DFT results

the appearance of O⁺ from gaseous VOCl3 under electron impact (co-products: VCl3 + 2 e⁻) was studied in CCSD(T)//ωB97X-D3(BJ) (remark: not checked against measurements; a large triples correction), where its thermochemical threshold at 0 K equals 19.53 eV.

the gas-phase DEA reaction e⁻ + IrF → Ir + F⁻ was studied in r2SCAN-D4//ωB97X-D3(BJ) (remark: not checked against measurements; includes a large, rough spin-orbit shift), where its thermochemical threshold at 0 K equals 1.03 eV.

the reaction Si(CF3)Cl3(g) + e⁻ → Si(CF3)Cl2⁺(g) + Cl⁻(g) + e⁻ was studied in r2SCAN-D4//ωB97X-D3(BJ) (remark: not checked against measurements), where its thermochemical threshold at 0 K equals 9.35 eV.

Within PBE0-D3(BJ)//ωB97X-D3(BJ), the gas-phase dissociative ionization e⁻ + C2H5F → CH2F + CH3⁺ + 2 e⁻ (parent molecule: fluoroethane) is found to have a thermochemical threshold at 0 K of 13.82 eV.

the gas-phase dissociative electron attachment e⁻ + Ti(CF3)Cl3 → TiCl3 + CF3⁻ was studied in PBE0-D3(BJ)//ωB97X-D3(BJ) (remark: not checked against measurements), where its thermochemical threshold at 0 K equals 0.35 eV.

the gas-phase dissociative ionization e⁻ + Sn(tBu)(NMe2)2 → Sn(tBu)(NMe2) + NMe2⁺ + 2 e⁻ was studied in PBE0-D3(BJ)//ωB97X-D3(BJ) (remark: not checked against measurements; a ground state's spin is unsure; the ion is taken intact, though it has a lower isomer), where its thermochemical threshold at 0 K equals 9.86 eV.

the gas-phase dissociative electron attachment e⁻ + PH2Cl → PHCl⁻ + H was studied in CCSD(T)//ωB97X-D3(BJ) (remark: not checked against measurements), where its thermochemical threshold at 0 K equals 1.80 eV.

the appearance of H⁺ from gaseous CH3CCl3 under electron impact (co-products: CCl3CH2 + 2 e⁻) (parent molecule: 1,1,1-trichloroethane) was studied in CCSD(T)//ωB97X-D3(BJ), where its thermochemical threshold at 0 K equals 18.00 eV.